r²SCAN on r²SCAN+rVV10 geometries run on isolated TiO2(101) slab of 6 cation layers cleaved from bulk anatase (I41/amd), (2×1) surface supercell, unpassivated, 1 Al_Ti + 1 F_O per 39 Å², dopants in the subsurface (second) cation layer (remark: not checked against measurements) finished: solution energy (taking up corundum and HF and giving off rutile TiO2 and H2O) = -0.443 eV per Al, change in vacuum-level offset upon doping (face nearer the dopants minus far face) = 0.07 eV
one-shot HSE06 on r²SCAN+rVV10 orbitals and geometries run on free-standing ZrO2 slab (parent phase: monoclinic P21/c, orientation: (-111), cation layers: 6), 2×1 in-plane supercell, bare slab, 2 Al replacing Zr plus 1 O vacancy in a 89 Å² cell, dopants in the topmost cation layer (remark: not checked against measurements) finished: Al incorporation energy with corundum as the source and monoclinic ZrO2 as the sink = 0.762 eV per Al
one-shot HSE06 on r²SCAN+rVV10 orbitals and geometries run on free-standing HfO2 slab (parent phase: monoclinic P21/c, orientation: (111), cation layers: 6), bare, doped with 1 Al for Hf and 1 interstitial H per 49 Å² cell, dopants in the middle layers (remark: not checked against measurements) finished: E_sol (from α-Al2O3 and H2O, releasing m-HfO2) = 1.151 eV per Al